First-principles data

- decomposition of surface-bound MoF6 to surface-bound MoF5 and F on Mo(110) with 10.7 coadsorbed NH per nm², 1.12 nm² cell: rev-vdW-DF2 (remark: this method missed its lab check on clean surfaces' barriers; any barrier to entering the layer is left out; DFT didn't follow the whole path) E_TS relative to the gas-phase reactant -1.74 eV
- gaseous BOBr⁻, doublet, anion of: bromooxoboron: ωB97X-D3(BJ) harmonic normal-mode frequency no. 1 of 3 counted from the lowest 191 1/cm, harmonic normal-mode frequency no. 2 of 3 counted from the lowest 437 1/cm, harmonic normal-mode frequency no. 3 of 3 counted from the lowest 1725 1/cm
- Si, Pt(Si)-As(Si) associate, charge -1, spin 1, about C3v symmetry, nucleus: Si with 3 Si at 2.34 to 2.36 Å and 1 As at 2.37 Å, 3.88 Å from the atom with the most spin, mean of 3 alike: DD-PBE0 on HSE06 geometries (remark: the ground state is unsure; sensitive to the k-mesh) N↑ − N↓ in the atom's Voronoi cell 0.022 electrons
- clean Ru(0001) surface, reaction RuCpEt(CO)2 → Ru(C5H5)Et(CO)* + CO* (RuCpEt(CO)2 = dicarbonyl(cyclopentadienyl)(ethyl)ruthenium) at a full inhibitor layer of acetylacetone (enol) (bound by Hacac → C5H7O2* + ½ H2; 2.5 per nm²), less one molecule per cell,, 1.57 nm² cell: rev-vdW-DF2//r2SCAN+rVV10 (remark: not checked against measurements) energy of the adsorbed products relative to the separated reactants -1.17 eV
- tetragonal P42/nmc HfO2 with Al substituting 6.25% of the cation sites and charge-compensating vacancies on 1.56% of the O sites, clamped to the polar phase's (111) plane at +1% biaxial strain, in its own lowest orientation, one quasi-random Hf30Al2O63 cell: DFT (PBEsol) (remark: not checked against measurements; the tetragonal cell is distorted, and is tetragonal only on average) smallest pseudocubic lattice constant 5.050 Å, intermediate pseudo-cubic cell parameter 5.060 Å, pseudocubic long-axis length 5.209 Å
- gas-phase reaction BBr3 + HI → BBr2I + HBr: ωB97X-D3(BJ) entropy of activation at 298 K and 1 bar (singlet pathway, from separated reactants) -135.9 J/(mol K), zero-point energy of the singlet transition state relative to the separated reactants -4.0 kJ/mol
- the gas-phase dissociation SnEt2 → SnEt + C2H5: B2GP-PLYP-D3(BJ)//ωB97X-D3(BJ) (remark: not checked against measurements) energy required to break the bond at T = 0 K 2.13 eV
- wurtzite GaN [P63mc], P on N's site next to interstitial N, charge -1, atom: Ga with 3 N at 1.93 to 1.96 Å and 1 P at 2.14 Å, 2.1 Å from the defect: r2SCAN ΔSCF (remark: such values missed their lab check, which had only other elements) E_B(Ga 2p) − E_B(Ga 2p, perfect crystal) -0.75 eV, initial-state contribution to the Ga 2p core-level shift relative to the perfect crystal -0.41 eV, ΔE_B(Ga 2p) due to final-state effects (vs. the pristine host) -0.34 eV